Simulation summary

Compound, Space group, System, Method, Result
ordered Ga0.25Al0.75As0.75Sb0.25, R3m, "neutral As-on-Al antisite defect, supercell size: 32 atoms, reference: pure elements", DFT-PBEsol, formation energy E_f 1.8 eV
Cs2Ag2TiTe4 (cesium silver titanium telluride), P42/mcm, -, DFT-r2SCAN, volume per atom 37 Å³/atom